{"formula": "Ge", "sg": "Fd-3m", "case": "ordered alloy with Zn substituting for 1 of 16 Ge atoms, neutral Ge15Zn cell of symmetry F-43m", "xc": "r²SCAN", "mean lattice constant a (of the host's cell) [Å]": 5.678}